DFT results

We ran DFT (r2SCAN) on a (110)-oriented surface of cubic Co23B6 (Fm-3m, cubic) (top layer Co, then 4 Co and, on the other side, top layer Co9B2, then Co) and found that its γ_avg is 2.64 J/m^2 and its average isotropic surface stress (positive = tensile) is 1.5 N/m.